DFT results

NbCu₃ (Pm3̄m) by r2SCAN (remark: doubtful) → lowest Γ-point phonon frequency excluding acoustic modes (imaginary reported as negative) 105.2 1/cm